Within PBEsol, KLaRu2Se6 (P4/mmm, no. 123) is found to have a calculated bandgap energy of 0.00 eV. Within r2SCAN, Bi2RuAlO6 (P4/mmm) (on the lattice of Bi2RuFeO6) is found to have a calculated bandgap energy of 0.00 eV. ZrTi2VSi4 (Pmm2) (on the lattice of TaTi2VSi4) was studied in LDA, where its calculated bandgap energy equals 0.00 eV. In the lab, Mg0.4Zn0.6O (alloy, wurtzite, P63mc) shows an optical gap of 4.35 eV (film, 298 K, approximate, excitonic absorption edge, barrier layers, optical transmittance). Within PBEsol, ordered Mg0.4Zn0.6O (Imm2, no. 44) (-2% uniaxial deformation along [100]) is found to have a calculated bandgap energy of 1.30 eV. Experiment gives LaAlO3 (perovskite, R-3c) at ambient pressure a band gap of 5.6 eV. rhombohedral LaAlO3 (external pressure of 2 GPa) was studied in r2SCAN, where its calculated bandgap energy equals 4.38 eV. Measurements on Bi2O3 (α, monoclinic, P21/c) find a band gap of 2.8 eV. Within HSE06, Bi2O3 (R-3c, no. 167) is found to have a calculated bandgap energy of 3.08 eV. When Si0.5Ge0.5 (alloy, amorphous) is measured, the optical gap is 1.45 eV (film, hydrogenated a-Si,Ge:H, about 50 at.% Ge, glow discharge, Tauc plot). zinc-blende Si0.5Ge0.5 was studied in PBE, where its calculated bandgap energy equals 0.61 eV. Within LDA (VWN), ZrGeO4 (I-4m2) is found to have a calculated bandgap energy of 3.00 eV. Within HSE06, RbLiTa2O6 (R32) is found to have a calculated bandgap energy of 3.68 eV. BaTeF6 (Fdd2) (+1% uniaxial strain along [010]) was studied in r2SCAN, where its calculated bandgap energy equals 5.94 eV. TiCr2Ge6 (C222) was studied in r2SCAN, where its calculated bandgap energy equals 0.00 eV. Within LDA+U, CdCoO2 (R-3m, no. 166) (-3.6% biaxial strain parallel to (11-20)) is found to have a calculated bandgap energy of 0.00 eV. Within r2SCAN, ErNiBi (F-43m, no. 216) (using the ScNiBi cell parameters) is found to have a calculated bandgap energy of 0.00 eV. KNa2Cl3 (Immm) (+1% uniaxial strain along [100]) was studied in LDA (VWN), where its calculated bandgap energy equals 4.65 eV. Within HSE06, In2NSb (P3m1, no. 156) is found to have a calculated bandgap energy of 0.00 eV. Ag2NiSn (P4/nmm, no. 129) (+3% biaxial strain parallel to (110)) was studied in PBE, where its calculated bandgap energy equals 0.00 eV. Within PBEsol, TaNbS5 (P21/m, no. 11) (remark: doubtful: it relaxed to a cell whose proportions differ from the given one's by over 8%) is found to have a calculated bandgap energy of 0.53 eV. Within PBEsol, Li2SnN2 (P-3m1, no. 164) (+0.5% uniaxial deformation along [0001]) is found to have a calculated bandgap energy of 2.03 eV. Ga2AlBAs4 (Pm) (+1.5% uniaxial strain along [100]) was studied in revPBE+D3(BJ), where its calculated bandgap energy equals 0.48 eV. Within revPBE+D3(BJ), Al5N2PAs2 (R3m, no. 160) is found to have a calculated bandgap energy of 0.00 eV. Li8ZrO6 (R-3, no. 148) was studied in HSE06@PBE, where its calculated bandgap energy equals 7.00 eV. Within optB88-vdW, IrNi2Cu (P4/mmm, no. 123) is found to have a calculated bandgap energy of 0.00 eV. GePdO2 (Imma) was studied in r2SCAN, where its calculated bandgap energy equals 0.00 eV. WMo3Se5Te3 (P3m1) (at 8 GPa) was studied in AM05 (remark: doubtful: the gap is so narrow that the bands may be crossed or inverted), where its calculated bandgap energy equals 0.12 eV.